Calculated properties

crystal & symmetry & functional & BSE-calculated cross-section σ at the first peak of the sulfur K-edge NEXAFS spectrum [Mb] \\
\hline
(SF3)(BF4) & Cc & the Bethe-Salpeter equation for an X-ray absorption spectrum (on r2SCAN's bands) & 1.45 \\